P segregated at the Σ9 (114)[11̄0] symmetric tilt grain boundary in bcc Mo (A = 0.84 nm² per solute) was studied in RPBE (remark: only its sign in r2SCAN was checked against measurements), where its Rice-Wang ΔW_sep per solute, most favorable free-surface site on either side of the fracture (< 0 embrittling) equals -1.01 eV.

Substitutional Sc on the Si site at the (4,1) stacking fault on the (0001) plane in hexagonal SiC (No. 186) (4H, Zhdanov sequence towards the Si face, q = -1) was studied in r2SCAN (VASP), where its scandium Bader net charge at the nearest site to the fault plane equals 1.7 e, its minimum Sc–C separation for the site nearest the fault plane equals 2.101 Å, its distance of the Sc atom from its nominal position when occupying the site nearest the fault plane equals 0.01 Å, its Q_Bader(Sc), far from the fault equals 1.7 e, its d_min(Sc–C) far from the fault equals 2.106 Å and its off-center displacement of Sc far from the fault equals 0.07 Å.

Within transition-state theory on rev-vdW-DF2//r2SCAN+rVV10 (no better than guessing on published processes), the initial uptake of bis(ethylcyclopentadienyl)ruthenium after the inhibitor tris(dimethylamino)(methyl)silane (100 Pa; a layer with a one-molecule gap in each cell wherever it stays, which leaves SiOCH with none) on bare Cu(111) versus methylated amorphous SiO₂ (SiOCH model) with 2.8 Si-CH₃ per nm² and 1.4 OH per nm² (precursor pressure of 10 Pa) (remark: this method missed its lab check on sticking probabilities; first steps on ideal surfaces, not a film's selectivity; one patch of a glass that a learned potential made; the limits are for a further step that takes 1 s or no time; the slab may have a lower form; this approach missed its lab check on selectivity; uptake on Cu(111) may be too high; uptake on SiOCH may be too high) is found to have a lower limit of log10 r_uptake(Cu(111)) − log10 r_uptake(SiOCH) at 150 °C of 12.1, a lower limit of log10 r_uptake(Cu(111)) − log10 r_uptake(SiOCH) at 250 °C of 11.2, a lower limit of log10 r_uptake(Cu(111)) − log10 r_uptake(SiOCH) at 350 °C of 8.9, an upper limit of log10 of the uptake rate on Cu(111) over that on SiOCH at 150 °C of 17.2, an upper limit of log10 of the uptake rate on Cu(111) over that on SiOCH at 250 °C of 13.0 and an upper limit of log10 of the uptake rate on Cu(111) over that on SiOCH at 350 °C of 10.4.

Within HSE06-D3//r2SCAN+rVV10, Si2H6 adsorbed on α-cristobalite SiO2(101) with 2.4 OSiMe3 and 2.4 OH per nm² (coverage 0.61 per nm², intact) (remark: not checked against measurements; one of several forms of this termination) is found to have an adsorption energy, negative when adsorption is favourable of -0.48 eV.